{"formula": "the aqueous cleavage of the Si-Si bond of Si(SiH3)2F-SiH3 (a cluster model of silicon) by HF2⁻", "case": "3 further explicit waters, etchant at 1 mol/L, associative path", "xc": "PBE0-D3(BJ)/SMD//B3LYP-D4", "remark": "this method missed its lab check", "ΔGRC relative to isolated reactants (T = 25 °C) [kJ mol⁻¹]": 24.9, "Gibbs free energy of the intermediate (adduct) relative to the separated reactants at 25 °C [kJ mol⁻¹]": 23.6, "Gibbs energy of the second transition state relative to the separated reactants (Si-F forms, Si-Si breaks and 2 H transfers, 25 °C) [kJ/mol]": 87.0, "free energy of the product complex with respect to the isolated reactants at 25 °C [kJ mol⁻¹]": -70.0}
{"formula": "OH-terminated amorphous SiO2 (4.1 OH nm⁻²)", "case": "(cyclopentadienyl)tris(dimethylamido)hafnium adsorbed on a full inhibitor layer of methanesulfonic acid (bound by MeSO3H + OH* → CH3SO3* + H2O; 3.4 per nm²), 1.45 nm² cell", "xc": "optB88-vdW//r2SCAN+rVV10", "remark": "not checked against measurements; one patch of a glass that a learned potential made; the slab has a lower form", "molecular adsorption energy, E(surface + molecule) − E(surface) − E(molecule) [eV]": -0.99}
{"formula": "the gas-phase reaction MgEt2 → MgHEt + C2H4", "xc": "transition-state theory on r2SCAN-D4//PBE0-D3(BJ)", "remark": "not checked against measurements", "log10 of the high-pressure-limit rate constant in s⁻¹ at 200 °C": -0.3, "log10 of the high-pressure-limit rate constant in s⁻¹ at 300 °C": 2.0, "log10 of the high-pressure-limit rate constant in s⁻¹ at 400 °C": 3.7}
{"formula": "scandium aluminum nitride ScAl7N8", "sg": "Cm, #8", "case": "hydrogen dopant on a nitrogen site, an ordered alloy, on the 4b site with 3 Al + 1 Sc neighbours at a mean 1.91 Å", "xc": "DD-RSH-CAM", "shortest H–Al separation, defect charge -1 [Å]": 1.73, "Δr(H) from the lattice site, q = -1 [Å]": 1.31, "shortest H–Al separation, defect charge -2 [Å]": 1.76, "Δr(H) from the lattice site, q = -2 [Å]": 1.30}
{"formula": "Mo(110), with half a layer of O in threefold hollows (2×1)", "case": "O atom (bonded to H and C, and to 2 Mo of the surface) of intact adsorbed EtOH, coverage 0.89 per nm²", "xc": "r2SCAN+rVV10", "bonded O–H distance [Å]": 0.97, "bonded O–C distance [Å]": 1.47, "shortest O–Mo_surf bond distance [Å]": 2.37, "max. O-Mo bond length (adsorbate-substrate) [Å]": 2.38, "z coordinate relative to the highest non-hydrogen atom of the slab without adsorbate [Å]": 0.9}
{"formula": "H-terminated Si(100)-(2×1), one H per surface dimer atom", "case": "reaction Si-H* + PH2(tBu) → Si-PH(tBu)* + H2 (PH2(tBu) = (tert-butyl)phosphine), 1.18 nm² cell, gas at 10 Pa", "xc": "transition-state theory on rev-vdW-DF2//r2SCAN+rVV10", "remark": "this method missed its lab check on sticking probabilities; with estimated vibrations", "log₁₀ of the net reaction rate per surface site (s⁻¹) at 150 °C, side reactions ignored": -17.6, "log₁₀ of the net reaction rate per surface site (s⁻¹) at 250 °C, side reactions ignored": -14.2, "log₁₀ of the net reaction rate per surface site (s⁻¹) at 350 °C, side reactions ignored": -11.9, "log₁₀ of the net reaction rate per surface site (s⁻¹) at 450 °C, side reactions ignored": -10.2}
{"formula": "clean TiN(100)", "case": "reaction [CH3O]* + Mo(NtBu)2(NMe2)2 → NMe2* + [CH3O]Mo(NtBu)2(NMe2) (Mo(NtBu)2(NMe2)2 = bis(tert-butylimido)bis(dimethylamido)molybdenum) at a full inhibitor layer of trimethoxy(propyl)silane (bound by Si(nPr)(OMe)3 → SiC5H13O2* + CH3O*; 1.7 per nm²), 1.78 nm² cell", "xc": "optB88-vdW//r2SCAN+rVV10", "remark": "not checked against measurements", "adsorbed-product state energy with respect to the isolated reactants [eV]": 0.07, "ΔEr for non-interacting reactants going to non-interacting products [eV]": 0.73}
{"formula": "clean Rh(111)", "case": "surface Rh atom (bonded to H and 9 Rh, and to C of the adsorbate; 0.1 Å above the adsorbate-free surface's top heavy atom) beside intact adsorbed CH2, coverage 1.01 per nm²", "xc": "RPBE ΔSCF on r2SCAN+rVV10 geometries", "remark": "at best metastable, as a reacted form is lower", "binding energy of the Rh 3d5/2 photoemission line (zero at the Fermi level, calibrated using one measured line) [eV]": 307.12, "ΔEB(Rh 3d5/2) relative to the substrate line [eV]": -0.10}
{"formula": "cleavage of the LaH2–NH2 bond in gas-phase LaH2(NH2)", "xc": "ωB97M-V//ωB97X-D3(BJ)", "remark": "not checked against measurements", "BDE at 0 K [eV]": 4.27}
{"formula": "O atom loss from gaseous HCOOH to form HOCH", "case": "parent molecule: formic acid", "xc": "CCSD(T)//ωB97X-D3(BJ)", "remark": "not checked against measurements", "BDE at 0 K [eV]": 7.47}
{"formula": "amorphous InGaZnO4 with a low mass density of 5.53 g cm⁻³", "case": "In atom (neighbours O at 2.08, 2.10, 2.14 and 2.24 Å; nearest metal In at 3.26 Å; 2.17 Å from the defect) at an O vacancy (charge +1; the missing O was bonded to 2 In and 2 Zn; nearest metals In at 1.9 Å, In at 2.2 Å, Zn at 2.4 Å, Zn at 3.1 Å and Zn at 3.6 Å)", "xc": "HSE06 on r2SCAN geometries", "remark": "a learned potential made the glass; this form is never the stable one in HSE06", "s-orbital spin population in the atom's PAW sphere [electrons]": 0.038, "α minus β p-electron population in the atom's PAW sphere [electrons]": 0.017, "d component of the site-projected spin magnetisation (PAW sphere) [electrons]": 0.003}
{"formula": "initially bare bixbyite In2O3(111), after replacing 10.1 O per nm² by 2 F each", "case": "1.78 nm² cell", "xc": "RPBE//r2SCAN+rVV10", "remark": "a rebuilt layer, which a real surface needn't reach", "vacuum level offset between the modified and unmodified surfaces (modified minus unmodified), referenced to the bulk-like region of the slab [eV]": 1.31}
{"formula": "amorphous In-Ga oxide (In:Ga = 3:1)", "case": "O atom (bonded to 4 In; 2.86 Å from the defect) at an O vacancy holding two H (charge +2; as one H on metal and a hydroxyl; the missing O was bonded to 2 In and 2 Ga; nearest metals Ga at 2.0 Å, In at 2.2 Å, Ga at 2.2 Å, In at 2.7 Å and Ga at 3.4 Å)", "xc": "r2SCAN", "remark": "such values missed their lab check; a learned potential made the glass", "nuclear quadrupole coupling constant C_Q of ¹⁷O [MHz]": -2.73, "electric field gradient asymmetry parameter": 0.79}
{"formula": "La-doped wurtzite GaN with La on 33.3% of cation sites", "case": "(0001) film at -2% biaxial strain, one quasi-random Ga32La16N48 cell", "xc": "LDA", "remark": "not checked against measurements", "a-axis length [Å]": 3.327, "cell length c [Å]": 5.566}
{"formula": "gas-phase reaction SiHMe(OEt)2 + HF → SiHF(OEt)2 + CH4", "xc": "transition-state theory on PBE0-D3(BJ)", "remark": "not checked against measurements; the barrier from the reactants' complex may be much higher", "log10 of the pseudo-first-order rate constant in s⁻¹ at 100 Pa of co-reactant and 200 °C": -11.9, "log10 of the pseudo-first-order rate constant in s⁻¹ at 100 Pa of co-reactant and 300 °C": -9.5, "log10 of the pseudo-first-order rate constant in s⁻¹ at 100 Pa of co-reactant and 400 °C": -7.8}
{"formula": "Cl- and NH-capped β-Si3N4(0001) (6.0 and 6.0 sites/nm², respectively)", "case": "reaction Cl* + BuSH → SBu* + HCl (BuSH = butanethiol), 1.50 nm² cell, gas at 10 Pa", "xc": "transition-state theory on optB88-vdW//r2SCAN+rVV10", "remark": "r2SCAN+rVV10 missed its lab check on sticking probabilities", "Arrhenius activation energy Ea with the adsorbed state as initial state, T = 250 °C [eV]": 1.80, "log10 of the rate constant from the adsorbed state in s⁻¹ at 250 °C": -6.5, "log10 of the reverse rate constant in s⁻¹ at 250 °C": -3.3, "log10 γ (γ = reaction probability per collision) at 250 °C": -19.3}